Calculated properties

rVV10 predicts that a sheet of V2CdCl6 (C2/m) (2 layers) (remark: not the ground state; doubtful) has a directionally averaged hole effective mass (harmonic mean) of 4.106 m₀.
r2SCAN+rVV10 predicts that Pb3O4 (P21/c) (remark: doubtful) has a directionally averaged hole effective mass (harmonic mean) of 1.940 m₀.
r2SCAN gives CdSnZn2Te4 (I-4) a directionally averaged hole effective mass (harmonic mean) of 0.491 m₀.
SOGGA gives MgZn2HgSTe3 (Pm) (remark: doubtful: the gap is so narrow that the bands may be inverted) a directionally averaged hole effective mass (harmonic mean) of 0.161 m₀.
PBEsol gives Cd3HgSe2S2 (Amm2) (remark: doubtful: the gap is so narrow that the bands may be inverted) a directionally averaged hole effective mass (harmonic mean) of 0.077 m₀.
rev-vdW-DF2 gives ordered Sn0.5Ge0.5Se0.625Te0.375 (Pm) a directionally averaged hole effective mass (harmonic mean) of 0.289 m₀.
r2SCAN gives HfO2 (Pbcn) (remark: doubtful) a directionally averaged hole effective mass (harmonic mean) of 2.764 m₀.
r2SCAN-L predicts that BaAl2Ga2O7 (P63/m) has a directionally averaged hole effective mass (harmonic mean) of 2.387 m₀ and an E_mix (ref. BaGa4O7 and BaAl4O7, both P63/m) of 15.46 meV per atom.
EV93 predicts that ordered In0.5Ga0.5S0.75Se0.25 (Cm) has a directionally averaged hole effective mass (harmonic mean) of 0.508 m₀.
rVV10 predicts that ordered W0.5Mo0.5SeTe (Cm) has a directionally averaged hole effective mass (harmonic mean) of 1.487 m₀, a VRH shear modulus G of 26.57 GPa, an aggregate Young's modulus Y (VRH) of 66.07 GPa and a Poisson's ratio from the Hill-averaged bulk and shear moduli of 0.243.
mBJ predicts that K2TlInAu4I8 (P222) has a directionally averaged hole effective mass (harmonic mean) of 1.181 m₀.
r2SCAN predicts that CsKNaI3 (C2/m) has a directionally averaged hole effective mass (harmonic mean) of 1.289 m₀ and an E_mix (ref. CsK2I3 and CsNa2I3, both P-3m1) of 11.14 meV per atom.
rVV10 predicts that a two-dimensional crystal of ZrTeS4 (C2/m) (layer count 5) has a directionally averaged hole effective mass (harmonic mean) of 0.203 m₀.
TASK predicts that CuIrS2 (P21/m) (remark: doubtful) has a directionally averaged hole effective mass (harmonic mean) of 0.680 m₀.
r2SCAN predicts that BaPtO3 (P63mc) (remark: doubtful) has a directionally averaged hole effective mass (harmonic mean) of 2.585 m₀.
AK13 gives ordered AlP0.6Sb0.4 (Imm2) a directionally averaged hole effective mass (harmonic mean) of 0.368 m₀.